First-principles data

The (100) surface of monoclinic AlNbO4 (C2/m) (17.4 Å film) was studied in HSE06@PBE, where its EA equals 3.71 eV.
N(O) in quartz-type germanium dioxide (1/18 substitution) was studied in PBEsol, where its cell spin magnetic moment equals 1 μ_B and its maximum site-projected spin moment equals 0.969 μ_B.
WZ gallium arsenide was studied in LDA, where its calculated band gap equals 0.46 eV. Measurements on GaAs (zincblende, F-43m) find a band gap of 1.42 eV (298 K).
Within r2SCAN, the (110) surface of zinc-blende AlAs (F-43m) (12.2 Å film) is found to have a calculated band gap of 1.38 eV. In experiments on bulk AlAs (F-43m), the band gap is 2.16 eV (approximate).
Within SevenNet-0 (machine-learned potential), Th8CdCu3 (P422) is found to have a transverse elastic wave velocity in the polycrystal of 1.145 km s⁻¹ and a θD from the mean sound velocity of 129.3 K.
A (010) slab of RuRhCoAl3 (#38) (6.2 Å slab) was studied in PBE (remark: doubtful: it includes the strain energy of another functional's geometry), where its E_surf equals 2.34 J m-2.
Within PBEsol, the (010) surface of HfO2 (P21212) (10.3 Å film) is found to have a mean nearest-neighbour distance of 2.007 Å, an extent of the slab's atomic coordinates along the surface normal of 9.848 Å and a smallest interatomic separation of 1.919 Å.
A (11-20) slab of GeSi5 (#156) (H-passivated thin film, t = 7.7 Å) was studied in PBE, where its IP equals 4.73 eV.
A two-dimensional structure of SnGePBr was studied in r2SCAN, where its IP equals 5.51 eV.
Within r2SCAN, the (11-20) surface of α-LiAlO2 (R-3m) (4.2 Å film) is found to have an IP of 5.53 eV.
Within PBEsol, Cs2Sn4Cl5Br5 (#8) is found to have a formation energy of -1.44 eV/atom.
Within r2SCAN+D4, MgCd2Zn3O6 (#157) is found to have a K0 of 130 GPa.
V(Te) (q = 0) in InAlCTe (#160) (relative to the pure elements, supercell of 28 atoms) was studied in PBEsol (remark: doubtful), where its formation enthalpy equals -1.03 eV.
P(S) (next to 3 W) in TaWS2Se2 (#156) (1/8 substitution) was studied in PBE+D3(BJ), where its unit-cell edge length a equals 3.301 Å, its unit-cell edge length c equals 12.23 Å, its doped-site bond distance d_avg, averaged over the 3 nearest neighbours equals 2.420 Å and its relative change in volume per atom equals -0.304 %.
Al(Ru) (q = 0) in Heusler TiRu2Al (#225) (relative to the pure elements, supercell of 32 atoms) was studied in SevenNet-0 (machine-learned potential), where its formation enthalpy equals 0.30 eV.
Within PBEsol, γ-nickel (remark: doubtful: the average over energy may be far from the value at the Fermi level itself, and can even change the other way) is found to have a D(E) averaged from about 0.4 eV below to about 0.4 eV above EF of 1.508 states/eV per atom.
Within PBE+D4, a (110) slab of Heusler LaCu2In (4.8 Å slab) (remark: doubtful: it includes the strain energy of another functional's geometry) is found to have an E_surf of 1.22 J m-2.
Within PBEsol, MgZnAl4O8 (F-43m) is found to have a static dielectric constant of 8.5.
Within PET-OMAD-S (machine-learned potential), a (010) slab of magnesium silicon phosphide (#33) (4.0 Å slab) is found to have an E_surf of 0.75 J m-2.
Within PBE, a (11-20) slab of MgZn3S2Te2 (#156) (4.2 Å slab) is found to have a mean nearest-neighbour distance of 2.407 Å, an extent of the slab's atomic coordinates along the surface normal of 2.864 Å and a smallest interatomic separation of 2.273 Å.
Within PBE+D3, calcium diazenide (#139) is found to have a D(E) averaged from about 0.2 eV below to about 0.2 eV above EF of 0.456 states/eV per atom and a Fermi-surface average of vF of 5.355 10⁵ m/s.
Within HSE06@PBE, a (010) slab of Al2Ga2P2AsSb (#8) (4.0 Å slab) is found to have a calculated minimum direct band gap of 2.529 eV.
Hf5ZrAl2N2 (Cm) was studied in PBE, where its D(E) averaged from about 0.4 eV below to about 0.4 eV above EF equals 0.483 states/eV per atom.
SiGe (#1) was studied in LDA, where its mixing energy relative to Ge and Si in the R-3 structure equals 22.17 meV atom⁻¹.